Simulation summary

formula; case; method; remark; work function [eV]
FeSe; free-standing 2D crystal, uniaxial strain εxx = +2%, x ∥ shortest lattice vector; PBE; doubtful; 4.39
TaSe2; free-standing 2D crystal; r2SCAN; -; 5.55